Computed values

LDA predicts that ordered CuBS1.5Se0.5 (C2) (remark: doubtful: it includes the strain energy of another functional's geometry) has a formation energy of -0.40 eV per atom.
AM05 predicts that HfNiSi (P4/nmm) has a formation energy of -0.93 eV per atom.
LDA predicts that LaSnN (P4/nmm) has a formation energy of -0.86 eV per atom.
vdW-DF3-opt1 gives Zr2Ti2BiSb (I4mm) a formation energy of -0.49 eV per atom.
PET-OMAD-S+D3(BJ) (machine-learned potential) predicts that GeGaAsTe (P3m1) (remark: doubtful: it relaxed to a cell whose proportions differ from the given one's by over 8%) has a formation energy of -0.10 eV per atom.
LDA gives InGeTe (R-3m) a formation energy of -0.17 eV per atom.
SCAN+rVV10 gives Ti5Ir3 (P4/mmm) a formation energy of -0.91 eV per atom.
r2SCAN predicts that CsHTe (P21/m) has a formation energy of -0.68 eV per atom.
r2SCAN predicts that Al4BN5 (R3m) has a formation energy of -1.35 eV per atom.
As measured, GeTe (R3m) has a formation enthalpy of -7.8 kcal/mol (298 K). rVV10 gives germanium monotelluride (GeTe) (Pnma) a formation energy of -0.11 eV per atom.
PBEsol predicts that Ge2Sb2O (Cmc21) has a formation energy of -0.26 eV per atom.
r2SCAN+rVV10 predicts that Ti4N (Cmmm) has a formation energy of -0.88 eV per atom.
vdW-DF3-opt1 predicts that Mg2ScZrAu2Cu2 (P-4m2) (remark: doubtful: it includes the strain energy of another functional's geometry) has a formation energy of -0.47 eV per atom.
PBEsol gives PtCuAl2 (P-6m2) a formation energy of -0.44 eV per atom.
r2SCAN gives NaLiCdSiS2Se2 (P1) a formation energy of -1.00 eV per atom.
PBEsol predicts that CsIrSe2 (P-3m1) has a formation energy of -0.60 eV per atom.
r2SCAN gives Ag2TlBiI4Br2 (P1) a formation energy of -0.67 eV per atom.
PET-OMAD-S (machine-learned potential) predicts that SrCa2AuN (P4/mmm) has a formation energy of -0.71 eV per atom.
PBEsol gives InB5P3Sb3 (P3m1) a formation energy of 0.10 eV per atom.
vdW-DF3-opt1 predicts that HfAuSn (F-43m) has a formation energy of -0.26 eV per atom.
r2SCAN+rVV10 gives TiNbMn2 (P4/mmm) a formation energy of -0.11 eV per atom.
HSE06 gives NiCu2Al (P4/mmm) (remark: doubtful: it includes the strain energy of another functional's geometry) a formation energy of -0.28 eV per atom.
PBEsol gives Cu2ZnSiSe2Te2 (C2) a formation energy of -0.25 eV per atom.
MACE-MPA-0 (machine-learned potential) predicts that Mo2Ru4CuAl (R-3m) has a formation energy of -0.10 eV per atom.
r2SCAN gives Mg3BN3 (P63/mmc) a formation energy of -1.04 eV per atom.
HSE06 gives Zr2AgAl (Pmmm) (remark: doubtful: it includes the strain energy of another functional's geometry) a formation energy of -0.24 eV per atom.
rMS-RPBEl gives TiAuCuZn (F-43m) a formation energy of -0.33 eV per atom.
PBEsol predicts that ZrPt2O6 (P-31m) has a formation energy of -1.52 eV per atom.
LDA gives ZnSnPAs (R3m) a formation energy of -0.14 eV per atom.
PBEsol gives Cs2CuAuBr6 (I4/mmm) a formation energy of -1.07 eV per atom.
PBEsol gives lead metastannate (PbSnO3) (R-3c) a formation energy of -1.46 eV per atom.
PBEsol predicts that Mg2PdH4 (I4/mmm) has a formation energy of -0.26 eV per atom.